DFT results

crystal & space group & system & method & result \\
\hline
Ta4InGeN2 & P-6m2 & - & DFT (PBEsol) & bulk modulus 206 GPa \\
rhombohedral CdHg3Se4 & R3m & lattice parameters set to Hg3ZnSe4 values & PET-OMat-S (machine-learned potential) & lowest optical phonon at the zone centre (negative if imaginary) 17.93 cm⁻¹ \\
trigonal C5Nb2Si2Zr & P3m1 & - & r²SCAN+D3(BJ)-ATM & formation energy -0.10 eV/atom \\
monoclinic LaNa2ScTe4 & P2/m & - & r2SCAN meta-GGA & hole mass (harmonic mean over directions) 0.417 m_e; highest zone-centre vibration of the computed cell 211.1 cm⁻¹ \\